copper chromium diselenide (#160)
functional: r2SCAN
bulk modulus K: 84 GPa

Rb3GaCl6 (Cmc21)
functional: r²SCAN+rVV10
chlorine 3p band centre (filled states only, valence band top at zero): -1.85 eV